An O atom (of a hydroxyl; neighbours Zn at 1.99 Å (which has 4 O), In at 2.17 Å (5 O), In at 2.59 Å (6 O); H at 1.010 Å; 1.01 Å from the defect) at interstitial H (charge +1; as a hydroxyl; nearest metals Zn at 2.4 Å, In at 2.6 Å, In at 2.7 Å, Zn at 2.8 Å and Ga at 2.9 Å) in amorphous oxide with a metal composition of In:Ga:Zn = 2:2:1 was studied in r²SCAN with half a core hole (remark: such values missed their lab check; a learned potential made the glass), where its oxygen K-edge absorption threshold shift ΔE relative to the same atom in the absence of the defect equals 1.70 eV and its O K-edge XAS centroid shift vs. the same atom in the defect-free structure equals 1.22 eV.
An O atom (neighbours Ga at 1.81 Å (which has 4 O), Zn at 1.94 Å (4 O), Ga at 1.98 Å (4 O); 2.94 Å from the defect) at an O vacancy (charge 0; the missing O was bonded to 1 In, 1 Ga and 2 Zn; nearest metals Ga at 1.6 Å, Zn at 1.7 Å, In at 2.4 Å, Zn at 2.6 Å and Zn at 3.3 Å) in amorphous oxide with a metal composition of In:Ga:Zn = 1:1:4 was studied in r²SCAN with a full core hole (remark: such values missed their lab check; a learned potential made the glass), where its oxygen K-edge absorption threshold shift ΔE relative to the same atom in the absence of the defect equals -0.56 eV and its O K-edge XAS centroid shift vs. the same atom in the defect-free structure equals -0.07 eV.
Within r²SCAN with half a core hole, an O atom (neighbours Zn at 1.94 Å (which has 3 O), Zn at 2.06 Å (3 O), In at 2.20 Å (5 O), In at 2.21 Å (5 O); 2.78 Å from the defect) at an O vacancy (charge +2; the missing O was bonded to 1 In and 3 Zn; nearest metals In at 2.0 Å, Zn at 2.0 Å, Zn at 2.3 Å, Zn at 3.1 Å and Zn at 3.2 Å) in amorphous InGaZnO4 of low density (4.75 g/cm³) (remark: such values missed their lab check; a learned potential made the glass) is found to have an oxygen K-edge absorption threshold shift ΔE relative to the same atom in the absence of the defect of 0.28 eV and an O K-edge XAS centroid shift vs. the same atom in the defect-free structure of 0.07 eV.
Within LAK with a full core hole on r²SCAN geometries, an O atom (neighbours Ga at 1.89 Å (which has 4 O), In at 2.05 Å (4 O), In at 2.10 Å (5 O); 2.53 Å from the defect) at an O vacancy (charge +2; the missing O was bonded to 3 In and 1 Ga; nearest metals In at 2.2 Å, Ga at 2.3 Å, In at 2.5 Å, In at 2.6 Å and Ga at 3.8 Å) in amorphous In-Ga oxide (In:Ga = 1:1) (remark: such values missed their lab check; a learned potential made the glass) is found to have an oxygen K-edge absorption threshold shift ΔE relative to the same atom in the absence of the defect of -0.06 eV and an O K-edge XAS centroid shift vs. the same atom in the defect-free structure of -0.33 eV.
Within r²SCAN with a full core hole, an O atom (of a hydroxyl; neighbours Ga at 1.86 Å (which has 5 O), Ga at 1.95 Å (5 O); H at 0.970 Å; 0.97 Å from the defect) at interstitial H (charge +1; as a hydroxyl; nearest metals Ga at 2.3 Å, Ga at 2.3 Å, Ga at 2.8 Å, Ga at 2.8 Å and Ga at 3.2 Å) in Ga2O3 in the amorphous state (remark: such values missed their lab check; a learned potential made the glass) is found to have an oxygen K-edge absorption threshold shift ΔE relative to the same atom in the absence of the defect of 2.73 eV and an O K-edge XAS centroid shift vs. the same atom in the defect-free structure of 0.95 eV.
An O atom (neighbours Ga at 1.83 Å (which has 4 O), Zn at 1.92 Å (4 O), Zn at 1.92 Å (4 O); 3.5 Å from the defect) at an O vacancy (charge 0; the missing O was bonded to 2 In and 1 Ga; nearest metals Ga at 1.6 Å, In at 1.7 Å, In at 2.2 Å, Zn at 2.7 Å and Ga at 2.7 Å) in amorphous oxide with a metal composition of In:Ga:Zn = 1:3:2 was studied in LAK with a full core hole on r²SCAN geometries (remark: such values missed their lab check; a learned potential made the glass), where its oxygen K-edge absorption threshold shift ΔE relative to the same atom in the absence of the defect equals 0.04 eV and its O K-edge XAS centroid shift vs. the same atom in the defect-free structure equals 0.38 eV.
Within r²SCAN with a full core hole, an O atom (of a hydroxyl; neighbours Zn at 1.93 Å (which has 4 O), Zn at 2.05 Å (5 O), Zn at 2.06 Å (4 O); H at 0.984 Å; 0.98 Å from the defect) at interstitial H (charge +1; as a hydroxyl; nearest metals Zn at 2.3 Å, Zn at 2.6 Å, Zn at 2.6 Å, In at 2.7 Å and In at 2.8 Å) in amorphous oxide with a metal composition of In:Ga:Zn = 1:1:2 (remark: such values missed their lab check; a learned potential made the glass) is found to have an oxygen K-edge absorption threshold shift ΔE relative to the same atom in the absence of the defect of 1.86 eV and an O K-edge XAS centroid shift vs. the same atom in the defect-free structure of 0.96 eV.
An O atom (neighbours Ga at 1.91 Å (which has 3 O), Zn at 1.96 Å (4 O), Zn at 2.02 Å (4 O), Zn at 2.05 Å (4 O); 2.48 Å from the defect) at an O vacancy (charge 0; the missing O was bonded to 1 In, 1 Ga and 2 Zn; nearest metals Ga at 1.5 Å, In at 2.0 Å, Zn at 2.1 Å, Zn at 2.8 Å and Zn at 2.9 Å) in amorphous In-Ga-Zn oxide (In:Ga:Zn = 5:1:6) was studied in r²SCAN with half a core hole (remark: such values missed their lab check; a learned potential made the glass), where its oxygen K-edge absorption threshold shift ΔE relative to the same atom in the absence of the defect equals 0.09 eV and its O K-edge XAS centroid shift vs. the same atom in the defect-free structure equals 0.16 eV.
An O atom (neighbours In at 2.09 Å (which has 5 O), In at 2.12 Å (5 O), In at 2.12 Å (5 O); 2.35 Å from the defect) at an O vacancy (charge 0; the missing O was bonded to 3 In and 1 Ga; nearest metals In at 1.7 Å, Ga at 1.7 Å, In at 2.6 Å, In at 2.8 Å and In at 3.5 Å) in amorphous oxide with a metal composition of In:Ga:Zn = 3:1:1 was studied in LAK with a full core hole on r²SCAN geometries (remark: such values missed their lab check; a learned potential made the glass), where its oxygen K-edge absorption threshold shift ΔE relative to the same atom in the absence of the defect equals -0.23 eV and its O K-edge XAS centroid shift vs. the same atom in the defect-free structure equals -0.45 eV.
Within LAK with a full core hole on r²SCAN geometries, an O atom (of a hydroxyl; neighbours In at 2.27 Å (which has 6 O), In at 2.33 Å (6 O); H at 0.978 Å; 0.98 Å from the defect) at interstitial H (charge +1; as a hydroxyl; nearest metals In at 2.6 Å, In at 2.8 Å, In at 2.9 Å, In at 3.2 Å and In at 3.3 Å) in amorphous In2O3 (remark: such values missed their lab check; a learned potential made the glass) is found to have an oxygen K-edge absorption threshold shift ΔE relative to the same atom in the absence of the defect of 2.31 eV and an O K-edge XAS centroid shift vs. the same atom in the defect-free structure of 0.59 eV.
An O atom (neighbours Ga at 1.80 Å (which has 4 O), Zn at 1.91 Å (4 O), Zn at 1.94 Å (4 O); 3.54 Å from the defect) at an O vacancy (charge +2; the missing O was bonded to 1 In and 3 Zn; nearest metals Zn at 1.8 Å, Zn at 2.7 Å, In at 3.1 Å, Zn at 3.5 Å and Ga at 3.6 Å) in amorphous oxide with a metal composition of In:Ga:Zn = 2:1:2 was studied in r²SCAN with half a core hole (remark: such values missed their lab check; a learned potential made the glass; includes a lasting rearrangement of the glass), where its oxygen K-edge absorption threshold shift ΔE relative to the same atom in the absence of the defect equals -0.58 eV and its O K-edge XAS centroid shift vs. the same atom in the defect-free structure equals 0.18 eV.
Within LAK with a full core hole on r²SCAN geometries, an O atom (of a hydroxyl; neighbours Zn at 2.08 Å (which has 4 O), In at 2.17 Å (5 O), In at 2.31 Å (5 O); H at 1.009 Å; 1.01 Å from the defect) at interstitial H (charge +1; as a hydroxyl; nearest metals Zn at 2.4 Å, In at 2.5 Å, In at 2.6 Å, In at 2.7 Å and In at 2.7 Å) in amorphous oxide with a metal composition of In:Ga:Zn = 4:1:1 (remark: such values missed their lab check; a learned potential made the glass) is found to have an oxygen K-edge absorption threshold shift ΔE relative to the same atom in the absence of the defect of 1.41 eV and an O K-edge XAS centroid shift vs. the same atom in the defect-free structure of 1.36 eV.